DFT results

Task: estimate the r2SCAN result for TiWSi in P-62m, no. 189.
Answer: incompressibility 209 GPa

Q: What does r2SCAN give for SrRh2Ga3 in P6/mmm?
A: The net magnetization is 0.00 Bohr magnetons per atom.

Q: What does r2SCAN+rVV10 give for the (010) surface of MgIn2GeN4 in Pmn2_1, no. 31 (against: InP) (remark: about 0.3 eV less on a face of like energy)?
A: The ionisation potential from a semi-local functional is 5.59 eV and the semilocal EA is 4.24 eV.

Task: estimate the r2SCAN+rVV10 result for SrIr2Ge2 in I4/mmm, no. 139.
Answer: incompressibility 113 GPa

Q: What does r2SCAN give for Zn2TeO5 in C2/c, no. 15?
A: The modulus of rigidity is 46 GPa and the E-modulus is 125 GPa.

Task: estimate the r2SCAN+rVV10 result for the (110) surface of CaSn4Te5 in I4/mmm, no. 139 (remark: about 0.8 eV more on a face of like energy).
Answer: semilocal EA 3.58 eV and ionisation potential from a semi-local functional 3.98 eV

Q: What does the study of a defect (r2SCAN, against HSE06's band edges) give for an interstitial C atom in Ga2Al4O9 in P-3c1, no. 165?
A: The E_f(defect) at EF = (EV + EC)/2 for the most favorable chemical potentials is 6.26 eV and the interstitial formation energy at mid-gap (elemental reference) is 6.26 eV.

Task: estimate the r2SCAN result for Ti8C7 in Fm-3m, no. 225.
Answer: atomic volume 10.8 Å^3/atom